r2SCAN meta-GGA run on Ti_Sc at the Σ3 (112)[11̄0] STGB in L1₂ Al₃Sc, 0.61 solute atoms per nm² (remark: not checked against measurements) finished: segregation energy from the same sort of site in bulk Al₃Sc (negative if bound) at the most stable site = -0.45 eV